Within PBEsol ΔSCF on r2SCAN+rVV10 geometries, an F atom (bonded to B; accepting an H bond from N; one of 3 alike) of intact adsorbed BF3 on (111) surface of TiN with a full NH overlayer where the next nitrogen layer would lie (coverage 1.08 per nm²) (remark: its lab check passed, but had no case like this; an idealized termination) is found to have a BE(F 1s) relative to the Fermi edge with single-line experimental calibration of 685.72 eV.
Within HSE06 on r2SCAN geometries, a Zn atom (bonded to 4 O and 1 H; to 4 O without the defect; 2.20 Å from the defect) at interstitial H (charge -1; as H on metal; nearest metals Zn at 1.6 Å, Zn at 2.2 Å, Zn at 2.4 Å, Zn at 2.8 Å and Ga at 2.8 Å) in non-crystalline Ga-Zn oxide of metal composition Ga:Zn = 1:1 (remark: such values missed their lab check; a learned potential made the glass; usually not the lowest form at this charge; includes a lasting rearrangement of the glass) is found to have a QCC C_Q for Zn-67 of -36.1 MHz.